First-principles data

## CdHgS2 (#33), +0.75% biaxial strain in the (001) plane
DD-r2SCANH+SOC results
calculated minimum direct energy gap: 1.518 eV